DFT results

We ran r2SCAN+U+rVV10 shifted to the HSE06 gap on V2IBr3 [C2/m] and found that its direct absorption edge (α = 1 μm⁻¹) is 4.01 eV, its calculated optical absorption onset relative to E<sub>g</sub> is 0.16 eV, its direct absorption edge (α = 10 μm⁻¹) is 5.32 eV, its direct absorption coefficient at 589 nm is 0.00 per μm and its photovoltaic efficiency limit of a 0.5 μm film from direct optical transitions is 0.0 %.
When monoclinic CaLaV<sub>2</sub>O<sub>6</sub> [Pm] is calculated with r2SCAN+U, the effective mass of holes in a direction inclined at 7° to [10−1] is 1.8 m₀ and the effective mass of holes in a direction inclined at 7° to [101] is 2.4 m₀.